With DFT-PBEsol, we obtain for AsBrCd3Cl2 in Pm, No. 6 a formation enthalpy of -0.7 eV atom⁻¹.
With vdW-DF-C09, we obtain for AgBaO4P in P-42c, No. 112 a formation enthalpy of -2.1 eV atom⁻¹.
Calculations on AsAu4K2P in C2, No. 5 (C2 ordered phase) with DFT-r2SCAN (remark: doubtful: it includes the strain energy of another functional's geometry) yield a formation enthalpy of -0.4 eV atom⁻¹.
Calculations on MoS4Sn in Cm, No. 8 with SCAN+rVV10 (remark: doubtful: it includes the strain energy of another functional's geometry) yield a formation enthalpy of -0.4 eV atom⁻¹.
With DFT-PBEsol, we obtain for AlNiZn2 in P63/mmc, No. 194 a formation enthalpy of -0.3 eV atom⁻¹.
Calculations on AgSbSeS in R3m with DFT-r2SCAN yield a formation enthalpy of -0.2 eV atom⁻¹.
With rVV10, we obtain for C8H6Te2 in P21/c, No. 14 a formation enthalpy of 0.2 eV atom⁻¹.
With SCAN, we obtain for RbFeO6I in P312 (remark: doubtful: it includes the strain energy of another functional's geometry) a formation enthalpy of -1.2 eV atom⁻¹.
With AM05, we obtain for Ag5Ni3 in P2/m, No. 10 (remark: doubtful: it includes the strain energy of another functional's geometry) a formation enthalpy of 0.2 eV atom⁻¹.
With BEEF-vdW, we obtain for Cs2F2I4V in I4/mmm, No. 139 a formation enthalpy of -1.8 eV atom⁻¹.
Calculations on Ba2CdPb7 in P-4m2, No. 115 with rSCAN (remark: doubtful: it includes the strain energy of another functional's geometry) yield a formation enthalpy of -0.3 eV atom⁻¹.
With mBEEF, we obtain for CdPb4S4Se in R3m, No. 160 (remark: doubtful: it includes the strain energy of another functional's geometry) a formation enthalpy of -0.5 eV atom⁻¹.
With DFT-HSE06, we obtain for B2AsN in R3m a formation enthalpy of 0.1 eV atom⁻¹.
Calculations on HgMg4Pt3 in P4/mmm, No. 123 with DFT-HSE06 (remark: doubtful: it includes the strain energy of another functional's geometry) yield a formation enthalpy of -0.8 eV atom⁻¹.
Calculations on Cl5CsFTcTl in P42mc, No. 105 with r²SCAN+SOC yield a formation enthalpy of -1.4 eV atom⁻¹.
Calculations on C3Cr2Hf2 in R3m, No. 160 with SCAN (remark: doubtful: it includes the strain energy of another functional's geometry) yield a formation enthalpy of -0.4 eV atom⁻¹.
Calculations on Fe2Ir2Co2GaSi in P-4m2 with DFT-HSE06 (remark: doubtful: it includes the strain energy of another functional's geometry) yield a formation enthalpy of -0.5 eV atom⁻¹.
Calculations on PdPt7 in Fm-3m, No. 225 with LAK (remark: doubtful: it includes the strain energy of another functional's geometry) yield a formation enthalpy of 0.0 eV atom⁻¹.
Calculations on Ba2ZnWO6 in Fm-3m with DFT-PBEsol yield a formation enthalpy of -2.5 eV atom⁻¹.
With DFT-HSE06, we obtain for Sn2Cd3S3Se2 in R3m a formation enthalpy of -0.5 eV atom⁻¹.
Calculations on Al3In2N4Sb in Imm2, No. 44 with optB88-vdW yield a formation enthalpy of -0.6 eV atom⁻¹.
With PET-OMat-S (machine-learned potential), we obtain for Cu2ScTi in P4/mmm, No. 123 a formation enthalpy of -0.1 eV atom⁻¹.
Calculations on Au2CdPbS4 in Pmn21, No. 31 with DFT-PBEsol yield a formation enthalpy of -0.2 eV atom⁻¹.
Calculations on AlAuSe4Sn in I-4, No. 82 with DFT (LDA) yield a formation enthalpy of -0.4 eV atom⁻¹.